First-principles data

compound	system	theory	remark	result
amorphous Ga2O3	Ga atom (bonded to 4 O; 3.87 Å from the defect) at interstitial H (charge -1; as H on metal; nearest metals Ga at 1.6 Å, Ga at 1.9 Å, Ga at 2.9 Å, Ga at 3.0 Å and Ga at 3.4 Å)	LAK on r²SCAN geometries	such values missed their lab check; a learned potential made the glass; usually not the lowest form at this charge; includes a lasting rearrangement of the glass	quadrupole coupling C_Q of ⁷¹Ga -14.3 MHz
Mg_5 cluster on the clean MgO(100) surface	lowest flat-lying form	r²SCAN+rVV10	-	shortest Mg-Mg distance within the cluster 2.93 Å; shortest distance to a surface O atom 2.10 Å; net Hirshfeld spin moment on the cluster 0.0 μB; adhesion energy against the free cluster frozen in this shape (positive if bound) 3.20 eV